Computed values

formula & space group & system & theory & remark & result \\
\hline
NiSr2Ge (11-20) & R3m, no. 160 & 4.2 Å slab & HSEsol & - & WF 2.86 eV \\
VZnSc2O6 & P1, no. 1 & neutral oxygen vacancy (site 5 of 6), 30-site supercell, all Δμ = 0 relative to the elemental phases & HSE06 & doubtful: the cell isn't fully relaxed & E_f 4.46 eV \\